Calculations on CaIr₂SiGe (I4mm, #107) with SCAN yield a mean density of states in a window of roughly ±0.4 eV centred on EF of 0.278 states/eV per atom.
Calculations on the (110) face of Ba₂Ca₃Ag₂ (C2/m, #12) (4.2 Å thick film) with PBEsol yield a vacuum work function of 2.48 eV.
Calculations on the (11-20) face of Sc₄Ag₂CuAl (R-3m, #166) (11.8 Å thick film) with HSE06 yield a mean density of states in a window of roughly ±0.2 eV centred on EF of 0.671 states/eV per atom.
With LDA, we obtain for v(O) (q = 0) (site 3 of 3) in beta-Ni₂P₂O₇ (supercell size: 33 atoms) (remark: not the ground state) a total spin magnetic moment of the cell of 12 Bohr magnetons and a largest local magnetic moment (spin contribution) of 1.615 Bohr magnetons.
Calculations on the (110) face of Y₅IrZn₄ (P4/mmm, #123) (9.9 Å thick film) with PBEsol yield a mean density of states in a window of roughly ±0.2 eV centred on EF of 0.824 states/eV per atom.
Calculations on Sc₆Te₃SeS₂ (C2/m, #12) with r2SCAN yield an enthalpy of formation of -1.68 eV per atom.
With SevenNet-l3i5 (machine-learned potential), we obtain for Cd₄As₅P₃ (P1, #1) a polycrystalline shear modulus in the Voigt-Reuss-Hill approximation of 13.25 GPa, an E_VRH of 36.24 GPa, a Γ-point frequency of the computational cell's topmost phonon branch of 322.8 1/cm, a ΔH_mix relative to CdP₂ (Pna21) and CdAs₂ (Pna21) of 20.72 meV/atom, an isotropic Poisson ratio (VRH) of 0.367 and a polycrystalline P-wave velocity of 3.683 km/s.
With r2SCAN+SOC, we obtain for Pd₂Au₁₆In₉ (I4mm, #107) (dopants on nearby sites) a mean density of states in a window of roughly ±0.4 eV centred on EF of 0.314 states/eV per atom.